Calculated properties

[PBEsol] Sn7Ge2Si7 (P2), Sb substituting for Sn (site 4 of 5), 1 in 14: near-Fermi-level density of states (DOS, window half-width ≈ 0.4 eV) = 0.190 states/eV per atom
[r2SCAN] HfTa2NbC4 (Pmm2), Sn substituting for Ta (site 2 of 2), 1 in 8: near-Fermi-level density of states (DOS, window half-width ≈ 0.4 eV) = 0.282 states/eV per atom
[r2SCAN] La2Ni3GaGe4 (P-4m2), neutral Ga-on-La antisite, 30-atom cell: near-Fermi-level density of states (DOS, window half-width ≈ 0.4 eV) = 0.425 states/eV per atom
[PBEsol] trigonal Hf3Nb2Mo3C4 (P3m1, No. 156), Fe_Mo (site 2 of 3), 1 of 12 replaced: near-Fermi-level density of states (DOS, window half-width ≈ 0.4 eV) = 0.693 states/eV per atom, degree of spin polarisation around EF = -3.36 %, M_tot per cell = 2.665 μB, highest spin moment of any atom = 1.958 μB
[r2SCAN+rVV10] cubic MgZrPdIn (F-43m, No. 216): near-Fermi-level density of states (DOS, window half-width ≈ 0.4 eV) = 0.386 states/eV per atom
[PBEsol] L21 NbRu2Al, Mo_Ru, 1 of 16 replaced: near-Fermi-level density of states (DOS, window half-width ≈ 0.4 eV) = 0.396 states/eV per atom
[rVV10] BiIn2Sb3Te9 (P1): near-Fermi-level density of states (DOS, window half-width ≈ 0.4 eV) = 0.306 states/eV per atom
[MS-B86bl] triclinic Ag2Te2Se (P-1, No. 2), Cl_Te, 1 of 14 replaced: near-Fermi-level density of states (DOS, window half-width ≈ 0.4 eV) = 0.453 states/eV per atom
[SCAN+rVV10] ZrCoPt2 (I4/mmm), neutral Zr-on-Pt antisite, 36-atom cell: near-Fermi-level density of states (DOS, window half-width ≈ 0.4 eV) = 0.464 states/eV per atom, degree of spin polarisation around EF = -18.43 %, M_tot per cell = 13.74 μB, highest spin moment of any atom = 1.951 μB
[SG4] rhombohedral Zn3Ga5 (R-3m, No. 166), v_Ga⁰ (next to 6 Ga), calculated in a cell of 32 atoms: near-Fermi-level density of states (DOS, window half-width ≈ 0.4 eV) = 0.355 states/eV per atom
[mBEEF] HfTe2 (P63mc), neutral Te interstitial, 24-atom cell: near-Fermi-level density of states (DOS, window half-width ≈ 0.4 eV) = 0.366 states/eV per atom
[PBEsol] hexagonal Ba2Zn2GeSn (P-6m2, No. 187): near-Fermi-level density of states (DOS, window half-width ≈ 0.4 eV) = 0.404 states/eV per atom
[PBEsol] tetragonal SrNi2Sb2 (P4/nmm, No. 129), v_Ni⁰ (4-fold site), calculated in a cell of 30 atoms: near-Fermi-level density of states (DOS, window half-width ≈ 0.4 eV) = 0.578 states/eV per atom
[LDA] In2GaBSb4 (Pmm2), neutral Ga vacancy, 32-atom cell: near-Fermi-level density of states (DOS, window half-width ≈ 0.4 eV) = 0.339 states/eV per atom
[LDA] tetragonal Ag3Cu3Sn2 (P4mm, No. 99): near-Fermi-level density of states (DOS, window half-width ≈ 0.4 eV) = 0.284 states/eV per atom
[EV93] trigonal CaYNi2As2 (P-3m1, No. 164), Zr_Ca, 1 of 4 replaced: near-Fermi-level density of states (DOS, window half-width ≈ 0.4 eV) = 0.496 states/eV per atom
[PBEsol] Ti4NbMo3C4 (R3m), neutral Mo-on-Ti antisite (site 1 of 2), 24-atom cell: near-Fermi-level density of states (DOS, window half-width ≈ 0.4 eV) = 0.795 states/eV per atom
[HSE12s] tetragonal PtAu2Zn (P4mm, No. 99), Cu_Zn, 1 of 8 replaced: near-Fermi-level density of states (DOS, window half-width ≈ 0.4 eV) = 0.229 states/eV per atom
[optB88-vdW] Ti3Zn3N (Fd-3m): near-Fermi-level density of states (DOS, window half-width ≈ 0.4 eV) = 0.745 states/eV per atom
[PBEsol] LaNi3Cu2 (P6/mmm): near-Fermi-level density of states (DOS, window half-width ≈ 0.4 eV) = 0.669 states/eV per atom
[rev-vdW-DF2] monoclinic SnIrPtO6 (Cm, No. 8): near-Fermi-level density of states (DOS, window half-width ≈ 0.4 eV) = 0.475 states/eV per atom, degree of spin polarisation around EF = -11.81 %, highest spin moment of any atom = 0.374 μB, energy relative to the composition-weighted average of SnPt2O6 and SnIr2O6 in their C2/m forms = 11.28 meV per atom
[PBEsol+SOC] tetragonal UOSe (P4/nmm, No. 129) (remark: doubtful): near-Fermi-level density of states (DOS, window half-width ≈ 0.4 eV) = 1.599 states/eV per atom
[LDA] cubic MoNi5 (F-43m, No. 216), substitutional vanadium on the Mo site, V doping level: 25%: near-Fermi-level density of states (DOS, window half-width ≈ 0.4 eV) = 1.004 states/eV per atom
[r2SCAN] CsKPt2O4 (Pm), Sr substituting for Cs, 1 in 4: near-Fermi-level density of states (DOS, window half-width ≈ 0.4 eV) = 0.500 states/eV per atom